According to r²SCAN+rVV10, the etch step (*Ge)(*GeH)(*Si)SiH + HCl(g) → (*Ge)(*GeH)SiHCl + *SiH (HCl breaking the Si-Si back bond) on Si0.5Ge0.5(100)-(2×1), with one H on each dimer atom (at the Si that starts bonded to H at 1.49, Si at 2.36, Ge at 2.40 and Ge at 2.45 Å, whose 2.36 Å bond breaks, 1.22 nm² cell) (remark: one random arrangement of the alloy) has an interatomic distance between the newly bonded Si and Cl atoms in the product of 2.07 Å and an interatomic distance between the newly bonded Si and H atoms in the product of 1.49 Å.
At the LAK level, the strontium gold silicide SrAu2Si2 (#139) (after r2SCAN structural relaxation) shows a product of bulk resistivity and electron mean free path for current along a, with constant mean free path of 15.6 ×10⁻¹⁶ Ω m², a product of bulk resistivity and electron mean free path for current along c, with constant mean free path of 12.5 ×10⁻¹⁶ Ω m² and a resistivity × mean free path (constant MFP, based on direction-averaged conductivity) of 14.4 ×10⁻¹⁶ Ω m².
At the PBEsol with a finer k-mesh on r²SCAN+rVV10 geometries level, ferroelectric orthorhombic (Pca2_1) ZrO2(111) sandwiched between short-circuited Pt(111) electrodes (film: 6 cation layers, single domain, electrodes: FCC Pt strained to film, interfaces: abrupt, polarization reference: cubic fluorite) (remark: the same calculation in HSE06 missed its lab check) shows an electron barrier Φe at the interface with negative bound polarization charge of 1.98 eV, an electron SBH at the interface on the head side of the polarization vector of 1.91 eV, a p-type SBH (polarization away from the interface) of 1.83 eV and a hole barrier Φh at the interface with positive bound polarization charge of 1.90 eV.
At the HSE06+rVV10 on r²SCAN+rVV10 geometries level, one Co atom on free-standing pristine monolayer 1T-HfSe2 (remark: the same calculation in r2SCAN+rVV10 missed its lab check) shows a binding strength at the deepest site, measured from the isolated atom (positive if bound) of 2.62 eV and a relative energy of the permeation transition state (reference: isolated atom) of -0.63 eV.
According to HSE06-D3(BJ)//r²SCAN+rVV10, the reaction O-H* + Ti(NMe2)4 → O-Ti(NMe2)3* + HNMe2 (first ligand exchange) on amorphous Ta2O5 surface with an OH density of 4.7 nm⁻² (surface cell area 1.27 nm²) (remark: r2SCAN+rVV10 missed its lab check on barriers; no saddle was found; one patch of a glass that a learned potential made; the barrier from the intact adsorbed state is unknown) has an Ea,overall incl. desorption (largest energy increase from any state to a later one) of 0.35 eV.
According to ωB97M-V/C-PCM//B3LYP-D4, the reaction of HF with Ge(OH)2F–OSiH3 (model compound for oxidized SiGe) that cleaves the Ge–O linkage in aqueous solution (extra explicit waters: 3, etchant: 1 M, mechanism: associative) (remark: this method missed its lab check) has a Gibbs free energy of association of the separated reactants into the reactant complex at 25 °C of 30.1 kJ mol⁻¹, an activation free energy ΔG‡ from the isolated reactants to TS1 at 25 °C (H transfer with formation of the Ge-F bond) of 26.3 kJ mol⁻¹, a relative free energy ΔG of the adduct IM1 at 25 °C (separated reactants taken as zero) of 4.8 kJ mol⁻¹, a Gibbs free energy of TS2 (Ge–O bond formation with H transfer) relative to the separated reactants at 25 °C of 17.2 kJ mol⁻¹, a relative Gibbs energy of the adduct INT2 (25 °C, separated reactants as zero) of 1.6 kJ mol⁻¹ and a Gibbs free energy of the third intermediate (adduct) relative to the separated reactants at 25 °C of 33.6 kJ mol⁻¹.
According to DFT (r2SCAN), an O atom (bonded to 1 In, 1 Ga and 2 Zn; 3.69 Å from the defect) at interstitial H (charge -1; as a hydroxyl; nearest metals In at 2.6 Å, In at 2.6 Å, Ga at 2.7 Å, Ga at 2.8 Å and In at 2.8 Å) in amorphous InGaZnO4 of low density (5.24 g/cm³) (remark: such values missed their lab check; a learned potential made the glass; metals trap two of the electrons, and in HSE06 such forms are almost never as stable as charge +1) has a ¹⁷O quadrupole coupling constant (C_Q) of -1.92 MHz and a quadrupolar asymmetry of 0.83.
At the detailed balance with unit sticking on r²SCAN+rVV10//rev-vdW-DF2 level, the Si-terminated MoSi2(10-11) slab (hexagonal bulk structure) with Mo(CO)6 adsorbed (remark: the same calculation in rev-vdW-DF2 missed its lab check on binding energies) shows a log10 of the desorption rate constant in s⁻¹ at 200 °C of 12.2, a log10 of the desorption rate constant in s⁻¹ at 300 °C of 12.8 and a log10 of the desorption rate constant in s⁻¹ at 400 °C of 13.2.
At the scalar-relativistic CCSD(T) level, an isolated system of one neutral cobalt atom and one neutral cesium atom (lowest electronic state found, head-on collision, vs. center-of-mass energy) (remark: not checked against measurements) shows a r_min at 10 eV of 1.593 Å, a r_min at 30 eV of 1.353 Å, a r_min at 100 eV of 1.090 Å, a r_min at 300 eV of 0.866 Å, a r_min at 1000 eV of 0.629 Å and a r_min at 3000 eV of 0.452 Å.
At the DFT (r2SCAN) level, O_i migration in TiSi2 (titanium disilicide) (#63) (highest-energy TS for 3D migration, O coordination: 2 Si + 2 Ti) shows a Bader charge on O of -1.66 e and an oxygen atomic volume V from Bader partitioning of 9.8 Å^3.
At the harmonic transition-state theory on rev-vdW-DF2 level, decomposition of surface-bound SiCl2I2 to SiClI2* and Cl* on Ru/Si-terminated CsCl-type RuSi (110) (remark: this method missed its lab check on barriers; the path may rise further; it probably has a faster way to split; only an estimate, as no saddle converged; further bonds break past the saddle) shows a log10 k_fwd (s⁻¹) at 200 °C of 11.1, a log10 k_fwd (s⁻¹) at 300 °C of 11.3, a log10 k_fwd (s⁻¹) at 400 °C of 11.4, a log10(k_rev/s⁻¹) at 300 °C, per site at unit coverages of 0.1 and a log10 of the reactive sticking coefficient at 300 °C of 0.0.
At the LAK level, C substituting for O in a stack of amorphous Ta2O5 sandwiched between TiN(001) electrodes, with 5.2 nm⁻² of excess O (outermost electrode layer at interface 1, site coordinated by 1 Ta + 1 Ti, 8.6×10¹³ cm⁻²) (remark: one site in one model; the defect moves or rebonds away from this site; includes a wider rearrangement of the stack; not checked against measurements) shows an E^f(EF = EF,electrode) with atomic chemical potentials μ from graphite and molecular O2 of 6.00 eV.
According to DD-PBE0 on HSE06 geometries, N on O's site next to N on O's site in alpha-Al2O3 (R-3c) (charge -1, spin 1/2, about C1 symmetry, nucleus: Al with 5 O at 1.86 to 2.01 Å and 1 N at 1.87 Å, 1.87 Å from the atom with the most spin) (remark: the isotropic part lacks core polarization) has an a_iso(²⁷Al) of -20.5 MHz and a ²⁷Al anisotropic hyperfine constant b (A∥ = a + 2b) of 1.17 MHz.
According to DFT-PBEsol, a Sc-for-Ti substitution (ScTi) in rock-salt titanium(III) nitride (#225) (remark: not checked against measurements) has a relaxation volume of 3.0 Å^3, a slope of the defect formation energy versus biaxial strain in the (001) plane (tensile positive) of -91 meV/% and a formation energy change per unit tensile strain under [100] uniaxial stress of -38 meV/%.
According to r²SCAN+rVV10, a full inhibitor layer of diethyl disulfide (bound by Et2S2 → Et2S2*) on amorphous HfO2 surface with an OH density of 6.7 nm⁻² (inhibitor coverage 0.8 nm⁻² (molecules), 1.19 nm² cell) (remark: one more molecule would fit; one patch of a glass that a learned potential made; this layer may not form) has a ⟨d(S–Hf)⟩ for bonds to the surface of 2.99 Å, a mean Q_Bader of a molecule's largest adsorbed fragment of 0.05 e and a change in the cell's dipole moment from the uninhibited surface (positive if its positive end points outward) of 0.25 e Å.
According to HSE06 on r²SCAN geometries, an O atom (bonded to 2 In and 1 Ga; 3.86 Å from the defect) at interstitial H (charge +1; as a hydroxyl; nearest metals Zn at 2.5 Å, In at 2.5 Å, Zn at 2.7 Å, In at 2.8 Å and Ga at 3.5 Å) in amorphous In-Ga-Zn-O (In:Ga:Zn = 3:1:2) (remark: such values missed their lab check; a learned potential made the glass; includes a lasting rearrangement of the glass) has a ¹⁷O quadrupole coupling constant (C_Q) of 4.87 MHz.